We ran r²SCAN+SOC on MgCa3Te4 in P4/mmm and found that its valence-band spin splitting Δv is 0.00 meV, its coefficient α of the SOC-induced valence-band spin splitting is 0.00 eV Å, its spin-splitting energy ΔE (CB) is 0.00 meV and its spin-splitting coefficient α for conduction electrons is 0.00 eV Å.